We ran rSCAN on TaNbW2 (Pmmm) (remark: doubtful: it includes the strain energy of another functional's geometry) and found that its formation energy per atom is -0.05 eV per atom.
When cubic perovskite strontium titanium oxide is calculated with PBE, the formation energy per atom is -3.12 eV per atom. In experiments on SrTiO3 (Pm-3m), the formation enthalpy is -1672.4 kJ/mol (298 K).
We ran PET-MAD-S 1.6 (machine-learned potential) on Sn2CGe (P3m1) and found that its formation energy per atom is 0.63 eV per atom.
We ran PBE+D3(BJ) on WReSTe3 (P3m1) and found that its formation energy per atom is -0.10 eV per atom.
When Gd2SiMoO8 (No. 82) is calculated with PBEsol, the formation energy per atom is -3.00 eV per atom.
We ran LDA on Cd4Se3Te (No. 123) and found that its formation energy per atom is -0.38 eV per atom.
We ran PBE on the Co-Pt-Ni compound CoPtNi2 (No. 25) and found that its formation energy per atom is -0.02 eV per atom.
When bismuth aluminum oxide (Bi3AlO6) (No. 146) is calculated with r2SCAN (remark: doubtful: it includes the strain energy of another functional's geometry), the formation energy per atom is -1.61 eV per atom.